[RPBE//rev-vdW-DF2] reaction AlH(Cp)* → Al(Cp)* + H* on Al-terminated γ-TiAl(110) (remark: this method puts whole depositions too far uphill): surface reaction energy ΔE, each adsorbate in its own cell = -0.49 eV